At the DFT-PBEsol level, Ga<sub>2</sub>SbTe<sub>4</sub> in I4/m shows a lowest q = 0 optical phonon frequency ν<sub>opt</sub> (minus sign if imaginary) of -86.89 1/cm.
At the BEEF-vdW level, chalcopyrite copper gallium telluride shows a lowest q = 0 optical phonon frequency ν<sub>opt</sub> (minus sign if imaginary) of 52.37 1/cm.
According to DFT-r2SCAN, TaNi in Cmcm has a lowest q = 0 optical phonon frequency ν<sub>opt</sub> (minus sign if imaginary) of 114.2 1/cm.
At the DFT-r2SCAN level, ordered Ga<sub>0.75</sub>Al<sub>0.25</sub>N in R3m shows a lowest q = 0 optical phonon frequency ν<sub>opt</sub> (minus sign if imaginary) of 107.8 1/cm, an orientationally averaged electronic relative permittivity ε<sub>r</sub>,∞ of 5.128, a long-wavelength index of refraction (isotropic average) of 2.264 and an extraordinary minus ordinary refractive index of -0.005.
According to DFT-PBEsol, KTl<sub>2</sub>NbSe<sub>4</sub> in I-42m has a lowest q = 0 optical phonon frequency ν<sub>opt</sub> (minus sign if imaginary) of 26.80 1/cm, an orientationally averaged electronic relative permittivity ε<sub>r</sub>,∞ of 7.393, a long-wavelength index of refraction (isotropic average) of 2.719 and an extraordinary minus ordinary refractive index of -0.429.
According to PET-OMat-S (machine-learned potential), ordered Sc<sub>2</sub>Hf<sub>0.5</sub>Ti<sub>0.5</sub>In<sub>3</sub> in I4/mmm has a lowest q = 0 optical phonon frequency ν<sub>opt</sub> (minus sign if imaginary) of 62.79 1/cm.
According to DFT-PBEsol, Ba2MgB2O6 in R-3m has a lowest q = 0 optical phonon frequency ν<sub>opt</sub> (minus sign if imaginary) of 58.18 1/cm, a direction-averaged lattice contribution to the thermal conductivity at room temperature of 2.828 W/mK, a κ<sub>L</sub> perpendicular to c at room temperature of 3.167 W/mK and an orientation-averaged phonon thermal conductivity at room temperature for isotopically pure material of 2.848 W/mK.
According to DFT-r2SCAN, HfPt<sub>2</sub>Au in I4/mmm (+0.5% biaxial strain in the (001) plane) has a lowest q = 0 optical phonon frequency ν<sub>opt</sub> (minus sign if imaginary) of 108.7 1/cm.
According to DFT-r2SCAN, NbW<sub>4</sub>Mo in C2/m (+1.5% uniaxial strain along [010]) has a lowest q = 0 optical phonon frequency ν<sub>opt</sub> (minus sign if imaginary) of 151.8 1/cm.
According to MACE-MPA-0 (machine-learned potential), Co2FeSi in Fm-3m (-3.6% uniaxial strain along [001]) has a lowest q = 0 optical phonon frequency ν<sub>opt</sub> (minus sign if imaginary) of 193.8 1/cm.
At the DFT-HSE06 level, Ba4Au4BiSb3 in P-43m shows a lowest q = 0 optical phonon frequency ν<sub>opt</sub> (minus sign if imaginary) of -32.45 1/cm.
According to DFT-PBEsol, SrAg<sub>2</sub>Te<sub>2</sub> in P-3m1 has a lowest q = 0 optical phonon frequency ν<sub>opt</sub> (minus sign if imaginary) of 31.91 1/cm.
At the DFT-HSE06 level, HfPtO<sub>4</sub> in I4<sub>1</sub>md (on the lattice of GePtO4) shows a lowest q = 0 optical phonon frequency ν<sub>opt</sub> (minus sign if imaginary) of -197.7 1/cm.
According to PET-MAD-S 1.6+D3(BJ) (machine-learned potential), cinnabar (mercury sulfide) in P3<sub>2</sub>21 (+1.6% biaxial strain in the (11-20) plane) has a lowest q = 0 optical phonon frequency ν<sub>opt</sub> (minus sign if imaginary) of 36.43 1/cm.
According to DFT-r2SCAN, YMoGa in P4/nmm has a lowest q = 0 optical phonon frequency ν<sub>opt</sub> (minus sign if imaginary) of 104.2 1/cm.
According to DFT-r2SCAN, ordered Mo<sub>0.5</sub>W<sub>1.5</sub>Nb in P4/mmm has a lowest q = 0 optical phonon frequency ν<sub>opt</sub> (minus sign if imaginary) of 88.64 1/cm.